Computed values

PBE predicts that hexagonal osmium [P6$_{3}$/mmc] has a density of states within about 0.2 eV of the Fermi level of 0.595 states/eV per atom and a mean Fermi velocity of 7.750 10⁵ m/s. LDA gives tetragonal Fe1 O2 Sr1 [P4/mmm] (collinear AFM, moments changing sign from one (110) plane to the next) (remark: doubtful) a density of states within about 0.4 eV of the Fermi level of 0.925 states/eV per atom and an energy relative to the ferromagnetic start of 241.8 meV per Fe atom.